{"compound": "bare (110) face of RuAl", "system": "Ti atom (in I3Ti; bonded to 3 I, and to 2 Ru and 2 Al of the surface) of reacted TiI4 (split into I3Ti (on Al and Ru) and I (on Al and Ru)), 1.00 nm⁻² coverage", "method": "r2SCAN+rVV10", "remark": "other products may be lower", "minimum bond distance r_min(Ti–I) [Å]": 2.91, "distance from Ti to its farthest bonded I neighbor [Å]": 3.18, "Ti–Ru(surf) bond length [Å]": 2.37, "shortest Ti(adsorbate)–Al(surface) bond length [Å]": 2.81, "longest Ti–Al(surf) bond length [Å]": 2.96, "height above the topmost non-hydrogen atom of the adsorbate-free surface [Å]": 1.9}
{"compound": "hydroxyl-terminated α-Al₂O₃(0001) at a bridging OH coverage of 15.3 nm⁻²", "system": "Ti atom (bonded to 4 I, and to 3 O of the surface) of intact adsorbed TiI4, 0.73 nm⁻² coverage", "method": "r2SCAN+rVV10", "minimum bond distance r_min(Ti–I) [Å]": 2.75, "distance from Ti to its farthest bonded I neighbor [Å]": 2.90, "shortest Ti(adsorbate)–O(surface) bond length [Å]": 2.14, "longest Ti–O(surf) bond length [Å]": 2.23, "height above the topmost non-hydrogen atom of the adsorbate-free surface [Å]": 1.7}
{"compound": "bare Si(100), with buckled dimers (p(2×2))", "system": "Ti atom (in I3Ti; bonded to 3 I, and to 3 Si of the surface) of reacted TiI4 (split into I3Ti (on Si) and I (on Si)), coverage 0.85 per nm²", "method": "r2SCAN+rVV10", "remark": "other products may be lower", "minimum bond distance r_min(Ti–I) [Å]": 2.53, "distance from Ti to its farthest bonded I neighbor [Å]": 3.03, "shortest Ti(adsorbate)–Si(surface) bond length [Å]": 2.46, "longest Ti–Si(surf) bond length [Å]": 2.98, "height above the topmost non-hydrogen atom of the adsorbate-free surface [Å]": 1.2}